Calculated properties

Compound & Symmetry & Method & Theoretical E$_{gap}$ with SO coupling [eV] \\
\hline
PtSbTe4 & P2/m & r²SCAN+rVV10 & 0.00 \\